According to PBEsol ΔSCF on r2SCAN+rVV10 geometries, an F atom (bonded to Xe) of intact adsorbed XeF2 on bare monoclinic HfO2(-111) (coverage 0.76 per nm²) (remark: its lab check passed, but had no case like this; at best metastable, as a reacted form is lower; less sure, as electrons probably drifted into a level that the hole pulls down) has a core-level F 1s binding energy (from the vacuum level of the adsorbate-free surface, calibrated to one measured line) of 690.51 eV.